Simulation summary

With PBEsol, we obtain for trigonal Rb$_{3}$K$_{3}$Cd$_{6}$AsP$_{5}$ (space group P31m, no. 157) a formation energy from the elements of -0.33 eV atom⁻¹.